Computed values

In3AsO7 in #63 was studied in r2SCAN+rVV10, where its density equals 7.12 g/cm³, its energy above competing phases equals 17 meV/atom and its cohesive energy equals 4.55 eV/atom.
Within r2SCAN, Lu3TaO7 in #20 is found to have a density of 9.68 g/cm³, an energy above competing phases of 14 meV/atom and a cohesive energy of 7.37 eV/atom.